1. slab model of the monoclinic HfO₂ (1̄11) surface (P21/c, free-standing, 6 cation layers), with 2 H2O taken up on each face, doped with 2 N for O and 1 O vacancy per 44 Å² cell, dopants in the second cation layer: r2SCAN on r2SCAN+rVV10 geometries (remark: not checked against measurements; sensitive to the arrangement of H) change in vacuum-level discontinuity on dopant incorporation (surface near the dopants minus remote surface) 0.32 eV
2. slab model of the monoclinic Hf₀.₅Zr₀.₅O₂ (1̄11) surface (P21/c, free-standing, 6 cation layers), Hf and Zr in alternate planes, with 2 H2O taken up on each face, doped with 1 La for Hf and 1 interstitial H per 44 Å² cell, dopants in the middle layers: PBEsol on r2SCAN+rVV10 geometries (remark: not checked against measurements; sensitive to the arrangement of H; its sign can depend on which middle layer the dopants took) change in the vacuum-level step ΔE_vac due to doping (high-E_vac minus low-E_vac surface, labeled before doping) -0.63 eV
3. freestanding AlN thin film with (0001) orientation and 7 cation layers derived from the wurtzite structure (P63mc), 2×2 slab, 3 OH⁻ on the positive face and 3 H⁺ on the negative face, 1 La on the Al sublattice per 33 Å² cell, in the outermost cation layer next to the OH⁻-covered face: r2SCAN on r2SCAN+rVV10 geometries (remark: not checked against measurements; includes a lasting rearrangement of the host; sensitive to the arrangement of H) doping-induced change in the vacuum level difference (positive polar surface minus negative polar surface) -0.77 eV
4. a free-standing (101) film of 6 cation layers cut from tetragonal (P42/nmc) HfO2, indexed on a 3.6 × 3.6 × 5.2 Å cell, with 2 H2O taken up on each face, doped with 2 Al for Hf and 1 O vacancy per 45 Å² cell, dopants in the middle layers: PBEsol on r2SCAN+rVV10 geometries (remark: not checked against measurements; sensitive to the arrangement of H; its sign can depend on which middle layer the dopants took) change in the vacuum-level step ΔE_vac due to doping (high-E_vac minus low-E_vac surface, labeled before doping) -0.88 eV